| Formula | Symmetry | Case | Method | Remark | Result |
|---|---|---|---|---|---|
| LiBaGaP2 | C2/m | - | HSE06 | - | calculated bandgap energy 1.17 eV |
| HfZr4C5 | I4/mmm | (110) surface, 7.0 Å film | r2SCAN | - | average nearest-neighbor distance 2.282 Å; film thickness measured between the outermost atomic centers 4.623 Å; minimum atomic pair distance r_min 2.223 Å |
| PdTa | P4/nmm | Zr-for-Ta substitution, 1/16 substitution | r²SCAN+SOC | doubtful: it includes the strain energy of another functional's geometry | substitutional energy -0.58 eV |
| KSnF3 | R-3 | (10-11) surface, 10.7 Å film | LDA | - | electron affinity χ 1.56 eV |
| CuSiO3 | Pmma | - | optB86b-vdW+U | not the ground state | largest single-site spin moment (m_max) 0.762 Bohr magnetons |
| (100) SnIr₂SrSb surface | P4/nmm | film 4.4 angstroms in thickness | HSE12s | - | DOS within ~0.2 eV of EF 0.525 states/eV per atom |
| ScNi2P2 | P-3m1 | neutral Ni vacancy, 30-atom cell, from the pure elements | PBEsol | - | defect formation enthalpy ΔHf 1.80 eV |
| ordered Cd₀.₇₅Zn₀.₂₅S₀.₇₅Te₀.₂₅ | P3m1 | - | PET-OMAD-S+D3(BJ) (machine-learned potential) | - | GH 14.73 GPa; VRH Young's modulus 40.83 GPa; elastic stiffness constant C11 75.45 GPa; elastic stiffness constant C12 50.47 GPa; elastic stiffness constant C13 45.40 GPa; elastic stiffness constant C33 111.1 GPa |
| PdPt3S4 | P42/m | As substituting for S, 1 in 16 | r²SCAN+SOC | doubtful: it includes the strain energy of another functional's geometry | substitutional energy 1.03 eV |
| MoGe₂O₆ | C2/c | - | r2SCAN | - | net magnetization 0.22 μ_B/atom |
| PtRhO₂ | R3̄m | - | PBEsol | - | DOS within ~0.4 eV of EF 0.187 states/eV per atom |
| Zn₃Cu₂Hf₃ | P6̄2m | Ag-for-Cu substitution, 1/6 substitution | HSE06 | - | DOS within ~0.4 eV of EF 0.564 states/eV per atom |
| (110) CaLi₂I₄ surface | C2/m | film 17.3 angstroms in thickness | PBEsol | - | electron affinity χ 2.78 eV |
| Mg₂C | Fm3̄m | Te-for-Mg substitution, 1/32 substitution | GW (G0W0@HSE06) | - | calculated largest energy gap near the Fermi level 0.929 eV; calculated E_LUMO − E_HOMO 0.929 eV |
| Pt2PdNi3 | P3m1 | (11-20) surface, 6.7 Å film | PBEsol | - | net magnetization 0.54 μ_B/atom |
| TiSnS4 | Imma | (110) surface, 10.0 Å film | WC | doubtful: it includes the strain energy of another functional's geometry | E_surf 0.32 J/m² |